DFT results

ordered WS1.5Se0.5 (P3m1)
functional: PBE+D3(BJ)
maximum phonon frequency at Γ (simulation cell): 430.4 cm⁻¹

NiBr2, atomically thin sheet, two layers, turned 180°, Br over a deeper Br
functional: PBE+D3(BJ)
lattice constant a: 3.639 Å
mean NN distance: 2.530 Å
vertical distance between the top and bottom atoms: 8.880 Å
center-to-center interlayer distance: 6.056 Å

ZrSnS2TeSe (P3m1), 1 + 1 superlattice
functional: PBE+D3(BJ)
mean atomic volume: 25 Å³/atom

InS, atomically thin sheet
functional: r²SCAN
remark: doubtful: it includes the strain energy of another functional's geometry
ΔE_f: -0.7 eV/atom